Al3Au4La2 in Cmce by r2SCAN → plasma frequency ω_p 2.77 eV, √⟨v_F²⟩ 3.47 ×10⁵ m/s, ρ·λ 24.2 ×10⁻¹⁶ Ω m², lowest plasma frequency ω_p 2.56 eV, maximum plasma energy ħω_p 3.01 eV, resistivity × MFP along the best axis 21.4 ×10⁻¹⁶ Ω m²
UTcNi2 in P4/mmm by r2SCAN → plasma frequency ω_p 4.47 eV, √⟨v_F²⟩ 3.56 ×10⁵ m/s, ρ·λ 10.3 ×10⁻¹⁶ Ω m², lowest plasma frequency ω_p 4.38 eV, maximum plasma energy ħω_p 4.63 eV, resistivity × MFP along the best axis 9.06 ×10⁻¹⁶ Ω m²